First-principles data

Sc2RuAl [Fm-3m]
functional: r2SCAN
density of states at the Fermi level: 0.54 per eV per atom

La4SbSe3 [Cmmm]
functional: r²SCAN+rVV10
density of states at the Fermi level: 0.49 per eV per atom

YMg11Au intermetallic [C2/m]
functional: r2SCAN
density of states at the Fermi level: 0.36 per eV per atom

Pt12Zn3Ga intermetallic [P4/mmm]
functional: r2SCAN
density of states at the Fermi level: 0.80 per eV per atom

PdCu3Au3 [R-3]
functional: r2SCAN
density of states at the Fermi level: 0.29 per eV per atom

La3Pt2Cu2Si4 (lanthanum platinum copper silicide) [Immm]
functional: r2SCAN
density of states at the Fermi level: 0.64 per eV per atom

YPtGe2 (yttrium platinum germanide) [Immm]
functional: r2SCAN
density of states at the Fermi level: 0.27 per eV per atom

Cu3Ti3NbO12 (copper titanium niobium oxide) [R-3]
functional: r2SCAN
density of states at the Fermi level: 0.15 per eV per atom

YCuIn2 [I4/mmm]
functional: r2SCAN
density of states at the Fermi level: 0.28 per eV per atom

Ni5Rh6Ir intermetallic [Cmmm]
functional: r2SCAN
density of states at the Fermi level: 1.11 per eV per atom

Y2Ni8P (yttrium nickel phosphide) [Amm2]
functional: r2SCAN
density of states at the Fermi level: 0.68 per eV per atom

Ru2HfGa [P4/mmm]
functional: r2SCAN
density of states at the Fermi level: 0.46 per eV per atom

Ba3Au2In9 intermetallic [Immm]
functional: r2SCAN
density of states at the Fermi level: 0.40 per eV per atom

Y2ZrN3 (yttrium zirconium nitride) [I4/mmm]
functional: r2SCAN
density of states at the Fermi level: 0.18 per eV per atom

Sr2PdCu4Sb3 (strontium palladium copper antimonide) [P-4m2]
functional: r2SCAN
density of states at the Fermi level: 0.23 per eV per atom

Ti2Mn4Zn3C3 (titanium manganese zinc carbide) [C2/c]
functional: r2SCAN
density of states at the Fermi level: 0.33 per eV per atom